Calculated properties

DFT (r2SCAN) gives TlAgCuF<sub>5</sub> (C2/c) a largest altermagnetic splitting of 0.35 eV, a mean altermagnetic splitting of 0.063 eV and a lead of the best altermagnetic order over the best other of 10.1 meV per magnetic atom.